Simulation summary

HSE06 hybrid DFT predicts that O vacancy near the amorphous SiO2/amorphous InGaZnO4 interface (model 2) (1.2 Å into the amorphous InGaZnO4 from interface 1, at a site bonded to 1 In + 2 Zn) (remark: one site in one model; one charge is only metastable; the glass itself may hold the carrier; the defect moves or rebonds away from this site; a nearby site is lower; not converged with the cell's size; a lower structure may be missing; this method missed its lab check) has a transition level above valence band of amorphous InGaZnO4 (+2/0) of 2.88 eV, a transition level below conduction band of amorphous InGaZnO4 (+2/0) of -0.26 eV, a transition level above valence band of amorphous SiO2 (+2/0) of 4.35 eV and a transition level below conduction band of amorphous SiO2 (+2/0) of 3.13 eV.